First-principles data

Q: What does r2SCAN+rVV10 give for a short-circuited W(110)/HfO₂(001)/W(110) capacitor with a polar Pca2_1 film (single-domain ferroelectric 6 cation planes thick, misfit taken up by straining bcc W, abrupt interfaces, taking P = 0 for cubic fluorite) (remark: not checked against measurements; the film is so thin that its interfaces distort its middle)?
A: The out-of-plane zero-field polarization of the structure in the film's middle (counted from cubic fluorite) is 58.8 μC/cm², the electric displacement field in the film's middle is 59.7 μC/cm² and the out-of-plane strain in the film's middle (relative to the bulk at the same in-plane lattice) is -0.5 %.

Task: estimate the r2SCAN meta-GGA result for bismuth-doped silicon (Fd-3m) with a substitutional dopant concentration of 9.2×10²⁰ cm⁻³ (1.85 at.%) (neutral dopants arranged periodically, fixed undoped r2SCAN cell, without spin-orbit interaction) (remark: not checked against measurements).
Answer: dopant scattering potential for electrons (rms matrix element times cell volume, between states 1.09 Å⁻¹ apart and 0.14 eV from the band edge) 48 eV Å³

Task: estimate the PBE0-D3(BJ) result for the gas-phase reaction Ru(MeCp)2 → Ru(cyclo[C(CH2)CHCHCHCH])(MeCp) + H (remark: not checked against measurements).
Answer: reaction enthalpy at 298 K 370.4 kJ/mol and reaction entropy at 298 K and 1 bar 117 J/(mol K)

Q: What does B2GP-PLYP-D3(BJ)//ωB97X-D3(BJ) give for the gas-phase ion-pair formation e⁻ + GeH3(NH2) → GeH2(NH2)⁺ + H⁻ + e⁻ (remark: not checked against measurements)?
A: The thermochemical threshold energy at 0 K is 9.64 eV.